Relaxed structures from a DFT study of MgZnO2 (Pmc21) with Ce on 12.5% of the Mg sites (2.6×10²¹ cm⁻³); ordered alloy, periodic array of neutral dopants, at the undoped r2SCAN lattice

They can include metastable forms, forms that only their symmetry keeps from distorting, and reference structures, such as a clean host or a free molecule. Many lattices were held, and may come from another functional.

A doped cell (1 Ce, 7 Mg, 16 O and 8 Zn atoms, net moment 1.1 μB), relaxed in r2SCAN on the undoped crystal's lattice:
32
Lattice="0 -5.614 5.1527 0 5.614 5.1527 -6.5291 0 -5.1527" pbc="T T T"
O -4.851 -1.907 -1.962
Zn -4.792 -1.789 0.001
Mg -3.323 0.956 0.004
Zn -4.882 3.712 0.001
O -4.934 1.837 0.525
O -3.195 -0.864 0.641
O -4.656 -3.606 0.722
O -1.873 2.008 0.722
Zn -1.667 -3.743 2.488
Zn -4.862 1.871 2.488
Mg -3.27 -0.951 2.594
Mg -3.259 4.663 2.594
Zn -4.831 -3.719 2.703
Mg 0 -1.052 2.717
Zn -1.698 1.895 2.703
O 0 0.897 3.078
O -3.221 -4.715 3.219
O -1.678 -1.907 3.191
O -4.918 -1.821 3.178
O -3.308 0.899 3.219
O -1.611 3.793 3.178
Mg 0 0.929 5.09
Ce 0 -4.626 5.223
Zn -1.738 -1.789 5.154
Mg -3.206 0.956 5.157
Zn -1.647 3.712 5.153
O 0 -0.96 5.638
O -1.595 1.837 5.678
O -3.334 -0.864 5.794
O 0 4.483 5.912
Mg 0 -1.008 7.601
O 0 0.887 8.109
